Calculated properties

V₂TaNbO₈ (001) surface in Immm, d_slab = 10.0 Å; HSE06 (remark: doubtful: it includes the strain energy of another functional's geometry); surface energy γ: 0.58 J m⁻²
LaPd₂Au (001) surface in Pmma, d_slab = 13.7 Å; r²SCAN; surface energy γ: 1.04 J m⁻²